DFT-r2SCAN run on HfAu2Zn intermetallic (P63/mmc, #194) finished: absolute value of the nuclear quadrupole coupling constant of zinc = 26.3 MHz, frequency of the uppermost Zn NQR line = 7.89 MHz
DFT-r2SCAN run on Li2TlLaO4 (I-42m) finished: absolute value of the nuclear quadrupole coupling constant of oxygen = 5.03 MHz, frequency of the uppermost O NQR line = 1.51 MHz
DFT-r2SCAN run on strontium scandium rhodium arsenide Sr2ScRh4As3 (P-4m2, #115) finished: absolute value of the nuclear quadrupole coupling constant of scandium = 11.6 MHz, frequency of the uppermost Sc NQR line = 2.49 MHz
r2SCAN+rVV10 run on CdCs2PH (P21/m, #11) finished: absolute value of the nuclear quadrupole coupling constant of hydrogen = 0.030 MHz, frequency of the uppermost H NQR line = 0.023 MHz
r2SCAN+rVV10 run on strontium manganese aluminum selenide Sr2MnAlSe5 (Cmc21, #36) finished: absolute value of the nuclear quadrupole coupling constant of aluminum = 4.85 MHz, frequency of the uppermost Al NQR line = 1.39 MHz
r2SCAN+rVV10 run on calcium lanthanum magnesium oxide CaLa2MgO (P4/mmm, #123) finished: absolute value of the nuclear quadrupole coupling constant of lanthanum = 54.9 MHz, frequency of the uppermost La NQR line = 11.6 MHz, main component Vzz of the EFG tensor at Mg = 0.49 ×10²¹ V/m², asymmetry parameter of the electric field gradient at Mg = 0.00, absolute value of the nuclear quadrupole coupling constant of magnesium = 2.38 MHz, frequency of the uppermost Mg NQR line = 0.713 MHz
DFT-r2SCAN run on calcium zinc phosphide CaZnP14 (Pnma, #62) finished: absolute value of the nuclear quadrupole coupling constant of zinc = 7.91 MHz, frequency of the uppermost Zn NQR line = 2.37 MHz
DFT-r2SCAN run on BaGeN (C2/m, #12) finished: absolute value of the nuclear quadrupole coupling constant of germanium = 38.3 MHz, frequency of the uppermost Ge NQR line = 6.38 MHz, main component Vzz of the EFG tensor at N = -1.26 ×10²¹ V/m², asymmetry parameter of the electric field gradient at N = 0.34, absolute value of the nuclear quadrupole coupling constant of nitrogen = 0.622 MHz, frequency of the uppermost N NQR line = 0.520 MHz
r2SCAN+rVV10 run on Cs2K3NaBr6 (C2/m) finished: absolute value of the nuclear quadrupole coupling constant of sodium = 1.00 MHz, frequency of the uppermost Na NQR line = 0.518 MHz
DFT-r2SCAN run on Pt2NiIn intermetallic (P4/mmm, #123) finished: absolute value of the nuclear quadrupole coupling constant of indium = 48.3 MHz, frequency of the uppermost In NQR line = 8.04 MHz
DFT-r2SCAN run on Sc2TaRh9 intermetallic (P4/mmm, #123) finished: absolute value of the nuclear quadrupole coupling constant of tantalum = 105 MHz, frequency of the uppermost Ta NQR line = 22.5 MHz
DFT-r2SCAN run on NiAs-type NbS (P63/mmc, #194) finished: absolute value of the nuclear quadrupole coupling constant of sulfur = 3.91 MHz, frequency of the uppermost S NQR line = 1.95 MHz
DFT-r2SCAN run on CaRuSn intermetallic (P4/nmm, #129) finished: absolute value of the nuclear quadrupole coupling constant of ruthenium = 63.5 MHz, frequency of the uppermost Ru NQR line = 19.0 MHz, main component Vzz of the EFG tensor at Sn = 1.12 ×10²¹ V/m², asymmetry parameter of the electric field gradient at Sn = 0.00
DFT-r2SCAN run on Zn2AlAsO6 (C2/c) finished: absolute value of the nuclear quadrupole coupling constant of aluminum = 6.61 MHz, frequency of the uppermost Al NQR line = 1.98 MHz, main component Vzz of the EFG tensor at As = 3.73 ×10²¹ V/m², asymmetry parameter of the electric field gradient at As = 0.97, absolute value of the nuclear quadrupole coupling constant of arsenic = 28.0 MHz, frequency of the uppermost As NQR line = 16.0 MHz
DFT-r2SCAN run on MnPd3Zn intermetallic (Cmcm, #63) finished: absolute value of the nuclear quadrupole coupling constant of zinc = 3.27 MHz, frequency of the uppermost Zn NQR line = 0.968 MHz
DFT-r2SCAN run on V2MoB4 (Immm) finished: absolute value of the nuclear quadrupole coupling constant of molybdenum = 2.45 MHz, frequency of the uppermost Mo NQR line = 0.702 MHz
DFT-r2SCAN run on CaMgPd2 intermetallic (P4/mmm, #123) finished: absolute value of the nuclear quadrupole coupling constant of magnesium = 0.623 MHz, frequency of the uppermost Mg NQR line = 0.187 MHz, main component Vzz of the EFG tensor at Pd = 6.66 ×10²¹ V/m², asymmetry parameter of the electric field gradient at Pd = 0.72, absolute value of the nuclear quadrupole coupling constant of palladium = 106 MHz, frequency of the uppermost Pd NQR line = 29.5 MHz
r2SCAN+U+rVV10 run on cesium manganese iron chloride CsMnFeCl6 (P312, #149) finished: absolute value of the nuclear quadrupole coupling constant of manganese = 4.53 MHz, frequency of the uppermost Mn NQR line = 1.36 MHz, main component Vzz of the EFG tensor at Fe = -0.29 ×10²¹ V/m², asymmetry parameter of the electric field gradient at Fe = 0.00, main component Vzz of the EFG tensor at Cl = 8.70 ×10²¹ V/m², asymmetry parameter of the electric field gradient at Cl = 0.88
DFT-r2SCAN run on Pr8CoGa3 intermetallic (P63mc, #186) finished: absolute value of the nuclear quadrupole coupling constant of gallium = 10.7 MHz, frequency of the uppermost Ga NQR line = 6.05 MHz
DFT-r2SCAN run on potassium praseodymium chromium oxide KPrCr2O8 (P-3m1, #164) finished: absolute value of the nuclear quadrupole coupling constant of chromium = 2.90 MHz, frequency of the uppermost Cr NQR line = 1.45 MHz
DFT-r2SCAN run on rubidium sodium vanadium oxide RbNa2VO4 (I-42m, #121) finished: absolute value of the nuclear quadrupole coupling constant of sodium = 4.69 MHz, frequency of the uppermost Na NQR line = 2.35 MHz, main component Vzz of the EFG tensor at V = -0.48 ×10²¹ V/m², asymmetry parameter of the electric field gradient at V = 0.00, absolute value of the nuclear quadrupole coupling constant of vanadium = 0.609 MHz, frequency of the uppermost V NQR line = 0.131 MHz
DFT-r2SCAN run on scandium aluminum nitride Sc3AlN (Cmmm, #65) finished: absolute value of the nuclear quadrupole coupling constant of nitrogen = 0.208 MHz, frequency of the uppermost N NQR line = 0.169 MHz
DFT-r2SCAN run on CaZn17Al (R3m) finished: absolute value of the nuclear quadrupole coupling constant of aluminum = 2.18 MHz, frequency of the uppermost Al NQR line = 0.653 MHz
DFT-r2SCAN run on RbLiMgB4H16 (Aea2, #41) finished: absolute value of the nuclear quadrupole coupling constant of lithium = 0.060 MHz, frequency of the uppermost Li NQR line = 0.032 MHz, main component Vzz of the EFG tensor at Mg = 0.71 ×10²¹ V/m², asymmetry parameter of the electric field gradient at Mg = 0.74, absolute value of the nuclear quadrupole coupling constant of magnesium = 3.42 MHz, frequency of the uppermost Mg NQR line = 0.945 MHz
DFT-r2SCAN run on manganese nickel nitride Mn2NiN (P63/mmc, #194) finished: absolute value of the nuclear quadrupole coupling constant of nickel = 11.9 MHz, frequency of the uppermost Ni NQR line = 6.78 MHz, main component Vzz of the EFG tensor at N = -1.12 ×10²¹ V/m², asymmetry parameter of the electric field gradient at N = 0.35, absolute value of the nuclear quadrupole coupling constant of nitrogen = 0.552 MHz, frequency of the uppermost N NQR line = 0.462 MHz
DFT-r2SCAN run on Cu2Au2Zn intermetallic (C2/m, #12) finished: absolute value of the nuclear quadrupole coupling constant of zinc = 8.26 MHz, frequency of the uppermost Zn NQR line = 2.47 MHz
DFT-r2SCAN run on Rb2Zn(SeO3)2 (R-3m) finished: absolute value of the nuclear quadrupole coupling constant of zinc = 0.681 MHz, frequency of the uppermost Zn NQR line = 0.204 MHz, main component Vzz of the EFG tensor at Se = -34.8 ×10²¹ V/m², asymmetry parameter of the electric field gradient at Se = 0.00, main component Vzz of the EFG tensor at O = 13.5 ×10²¹ V/m², asymmetry parameter of the electric field gradient at O = 0.18
DFT-r2SCAN run on calcium magnesium uranium sulfide Ca2MgUS6 (P21/c, #14) finished: absolute value of the nuclear quadrupole coupling constant of magnesium = 1.29 MHz, frequency of the uppermost Mg NQR line = 0.354 MHz, main component Vzz of the EFG tensor at U = 9.35 ×10²¹ V/m², asymmetry parameter of the electric field gradient at U = 0.88
DFT-r2SCAN run on LaNi intermetallic (Pnma, #62) finished: absolute value of the nuclear quadrupole coupling constant of nickel = 19.7 MHz, frequency of the uppermost Ni NQR line = 9.93 MHz
DFT-r2SCAN run on RbGdO2 (R-3m) finished: absolute value of the nuclear quadrupole coupling constant of gadolinium = 582 MHz, frequency of the uppermost Gd NQR line = 291 MHz, main component Vzz of the EFG tensor at O = 0.31 ×10²¹ V/m², asymmetry parameter of the electric field gradient at O = 0.04, absolute value of the nuclear quadrupole coupling constant of oxygen = 0.194 MHz, frequency of the uppermost O NQR line = 0.058 MHz
DFT-r2SCAN run on barium platinum gallium germanide Ba2Pt4Ga3Ge (P-4m2, #115) finished: absolute value of the nuclear quadrupole coupling constant of germanium = 24.9 MHz, frequency of the uppermost Ge NQR line = 4.15 MHz
DFT-r2SCAN run on BaPdPtAu3 (P-6m2) finished: absolute value of the nuclear quadrupole coupling constant of palladium = 109 MHz, frequency of the uppermost Pd NQR line = 32.6 MHz